When the reaction O-H* + Hf(NMe2)4 → O-Hf(NMe2)3* + HNMe2 (Hf(NMe2)4 = tetrakis(dimethylamido)hafnium) at a full inhibitor layer of butanoic acid (bound by nPrCOOH + OH* → C4H7O2* + H2O; 3.4 per nm²), less one molecule per cell, on OH-terminated amorphous SiO2 (4.1 OH nm⁻²) (1.45 nm² cell, gas at 10 Pa) is calculated with transition-state theory on rev-vdW-DF2//r²SCAN+rVV10 (remark: not checked against measurements; from a constrained structure, not a true saddle; one patch of a glass that a learned potential made; the slab has a lower form; the true top may be higher; with estimated vibrations), the common logarithm of the net per-site reaction rate in s⁻¹ at 150 °C, competition from other reactions ignored is 0.3, the common logarithm of the net per-site reaction rate in s⁻¹ at 250 °C, competition from other reactions ignored is -0.8 and the common logarithm of the net per-site reaction rate in s⁻¹ at 350 °C, competition from other reactions ignored is -1.5.
We ran transition-state theory on r²SCAN+rVV10 on the reaction RuCpEt(CO)2 → Ru(C5H5)Et(CO)* + CO (RuCpEt(CO)2 = dicarbonyl(cyclopentadienyl)(ethyl)ruthenium) on NH2/NH-terminated amorphous Si3N4 (4.3 NH2/nm², 4.3 NH/nm²) (1.16 nm² cell, gas at 10 Pa) (remark: this method missed its lab check on sticking probabilities; an approximate top, which may be no true saddle; its edge-sharing tetrahedra may be unusually reactive; one patch of a glass that a learned potential made; the slab has a lower form; with estimated vibrations) and found that its common logarithm of the net per-site reaction rate in s⁻¹ at 150 °C, competition from other reactions ignored is -17.8, its common logarithm of the net per-site reaction rate in s⁻¹ at 250 °C, competition from other reactions ignored is -14.5, its common logarithm of the net per-site reaction rate in s⁻¹ at 350 °C, competition from other reactions ignored is -12.2 and its common logarithm of the net per-site reaction rate in s⁻¹ at 450 °C, competition from other reactions ignored is -10.6.
We ran transition-state theory on rev-vdW-DF2//r²SCAN+rVV10 on the reaction [C4H9N]H* + Hf(NMe2)4 → [C4H9N]Hf(NMe2)3* + HNMe2 (Hf(NMe2)4 = tetrakis(dimethylamido)hafnium) at a full inhibitor layer of butylamine (bound by BuNH2 → C4H10N* + ½ H2; 2.5 per nm²) on bare Ru(0001) (1.57 nm² cell, gas at 10 Pa) (remark: not checked against measurements; an unconfirmed saddle; the separated products may be too high; with estimated vibrations) and found that its common logarithm of the net per-site reaction rate in s⁻¹ at 150 °C, competition from other reactions ignored is -8.9, its common logarithm of the net per-site reaction rate in s⁻¹ at 250 °C, competition from other reactions ignored is -8.5 and its common logarithm of the net per-site reaction rate in s⁻¹ at 350 °C, competition from other reactions ignored is -8.1.